First-principles data

At the transition-state theory on optB88-vdW//r2SCAN+rVV10 level, H2 adsorbed on amorphous WO3 with 4.1 OH per nm² (a model of tungsten's native oxide), carrying the product of MoO2(acac)2 → MoO2(acac)* + acac* (surface cell area 1.46 nm²) (remark: not checked against measurements; one patch of a glass that a learned potential made; the precursor's own reaction is doubtful) shows an Arrhenius activation energy E_a,des for desorption of the intact molecule, T = 250 °C of 0.01 eV, a decadic logarithm of the molecular desorption rate constant in s⁻¹ at 150 °C of 12.5, a decadic logarithm of the molecular desorption rate constant in s⁻¹ at 250 °C of 12.5, a decadic logarithm of the molecular desorption rate constant in s⁻¹ at 350 °C of 12.5 and a decadic logarithm of the molecular desorption rate constant in s⁻¹ at 450 °C of 12.5.